Simulation summary

| Compound | Space group | System | Method | Average DOS within approximately ±0.4 eV of the Fermi level [states/eV per atom] |
|---|---|---|---|---|
| Ru2NiAgAl6 | Amm2 | V_Ru× (next to 1 Ag, 9 Al and 4 Ru), 30-atom cell | optB86b-vdW | 0.267 |